Rh$_6$CaGe$_3$Si [P-6m2, No. 187]
functional: DFT-r2SCAN
elastic constant (C11): 296 GPa
elastic constant (C12): 128 GPa
elastic constant (C13): 149 GPa
elastic constant (C33): 268 GPa
elastic constant (C44): 102 GPa

CdB$_2$H$_8$ [P4$_2$nm, No. 102]
functional: DFT-r2SCAN
distance to the next valence band: 0.00 eV

Cu$_4$Co$_3$Sc$_2$ [Fmmm, No. 69]
functional: DFT-r2SCAN
magnetic moment: 0.0 μB/atom

InYRb$_2$Cl$_6$ [P2$_1$/c, No. 14]
functional: r²SCAN+rVV10
distance to the next valence band: 0.00 eV

Ru$_3$MnNb$_4$ [P4/mmm, No. 123]
functional: DFT-r2SCAN
states at the Fermi level: 0.72 per eV per atom

NaKTe [Pnma, No. 62]
functional: DFT-HSE06
theoretical band gap: 2.9 eV

CaC2-type LuC$_2$
functional: DFT-r2SCAN
electrons per atom (filled shells, Lu 5d): 1.9
band centre from the Fermi level (filled shells, Lu 5d): -4.98 eV
electrons per atom (filled shells, Lu 4f): 14
band centre from the Fermi level (filled shells, Lu 4f): -5.22 eV
electrons per atom (filled shells, C 2p): 3.1
band centre from the Fermi level (filled shells, C 2p): -5.46 eV

C$_{13}$H$_{12}$N$_2$O$_4$S$_2$ [P-1, No. 2]
functional: r²SCAN+rVV10
electron effective mass: 26.00 m_e

NaIBr$_3$ [P-1, No. 2]
functional: r²SCAN+rVV10
nearest neighbours (Br–Br): 2.45 Å
nearest neighbours (I–Br): 2.67 Å
nearest neighbours (Na–Br): 2.93 Å

Co$_9$ZrHf$_2$ [R-3m, No. 166]
functional: DFT-r2SCAN
magnetic moment: 0.9 μB/atom

Sn$_3$Zr$_{10}$Sb$_3$ [P-62m, No. 189]
functional: DFT-r2SCAN
states at the Fermi level per eV per atom of its element (Zr 4d): 0.86
states at the Fermi level per eV per atom of its element (Sn 5s): 0.010
states at the Fermi level per eV per atom of its element (Sn 5p): 0.070
states at the Fermi level per eV per atom of its element (Sb 5s): 0.012
states at the Fermi level per eV per atom of its element (Sb 5p): 0.061

Ru$_5$VY$_2$Si$_2$ [P4/mbm, No. 127]
functional: DFT-r2SCAN
electrons per atom (filled shells, Si 3p): 2.6
band centre from the Fermi level (filled shells, Si 3p): -4.08 eV

HgCsAsO$_4$ [P-1, No. 2]
functional: r²SCAN shifted to the HSE06 gap
refractive index at 589 nm (at 35° from c): 1.75
refractive index at 589 nm (at 30° from b): 1.75
refractive index at 589 nm (at 24° from a): 1.88

Ga$_3$Pt$_9$B$_4$ [P-62c, No. 190]
functional: DFT-r2SCAN
shear modulus: 59.9 GPa
Young's modulus: 164 GPa
Poisson ratio: 0.37
density: 15.5 g/cm³
hydrostatic bulk modulus: 207 GPa
universal anisotropy index: 0.15

Sn$_2$Au$_2$CaBa [P-3m1, No. 164]
functional: DFT-r2SCAN
shear modulus: 32.9 GPa
Young's modulus: 82.4 GPa
Poisson ratio: 0.25
density: 8.24 g/cm³
hydrostatic bulk modulus: 52.7 GPa
universal anisotropy index: 0.55

Pt$_2$Ru$_3$Ta$_2$ [C2/m, No. 12]
functional: DFT-r2SCAN
electrons per atom (filled shells, Ta 5d): 3.8
band centre from the Fermi level (filled shells, Ta 5d): -3.02 eV
electrons per atom (filled shells, Ru 4d): 7.2
band centre from the Fermi level (filled shells, Ru 4d): -2.76 eV
electrons per atom (filled shells, Pt 5d): 8.8
band centre from the Fermi level (filled shells, Pt 5d): -4.03 eV